Computed values

restructured, hydroxylated tetragonal-phase SrTiO3(001) slab, SrO-terminated, with OH bridging pairs of Sr and lattice OH, with 0.8 HF per square nanometre adsorbed, 1.21 nm² supercell; r²SCAN+rVV10 (remark: a rebuilt layer, which a real surface needn't reach); mean Bader charge before the modification (surface O bonded to 1 H of the added atoms): -1.33 e; mean Bader charge after the modification (surface O bonded to 1 H of the added atoms): -1.25 e; mean length of the intact back bonds to Sr before the modification (surface O bonded to 1 H of the added atoms): 2.537 Å; mean length of the intact back bonds to Sr after the modification (surface O bonded to 1 H of the added atoms): 2.632 Å
ZrN(100) + 14.3 F/nm² (adsorbed on the bare surface), 0.84 nm² supercell; r²SCAN+rVV10 (remark: a rebuilt layer, which a real surface needn't reach; the slab may be too thin); mean Bader charge before the modification (surface Zr bonded to 1 F of the added atoms): 1.99 e; mean Bader charge after the modification (surface Zr bonded to 1 F of the added atoms): 2.42 e; mean length of the intact back bonds to N before the modification (surface Zr bonded to 1 F of the added atoms): 2.268 Å; mean length of the intact back bonds to N after the modification (surface Zr bonded to 1 F of the added atoms): 2.274 Å
29.8 H/nm² adsorbed on the initially bare 4H-SiC (11-20) surface, 1.07 nm² supercell; r²SCAN+rVV10 (remark: a rebuilt layer, which a real surface needn't reach); mean Bader charge before the modification (lifted surface C bonded to 2 H of the added atoms): -2.74 e; mean Bader charge after the modification (lifted surface C bonded to 2 H of the added atoms): -1.48 e; mean length of the intact back bonds to Si before the modification (lifted surface C bonded to 2 H of the added atoms): 1.772 Å; mean length of the intact back bonds to Si after the modification (lifted surface C bonded to 2 H of the added atoms): 1.870 Å
β-Si3N4(0001) (6.0 OH/nm², 6.0 NH/nm²) after uptake of 1.3 HF/nm², 1.50 nm² supercell; r²SCAN+rVV10 (remark: a rebuilt layer, which a real surface needn't reach; the starting surface has a lower form); mean Bader charge before the modification (lifted surface N bonded to 1 H of the added atoms): -2.01 e; mean Bader charge after the modification (lifted surface N bonded to 1 H of the added atoms): -1.10 e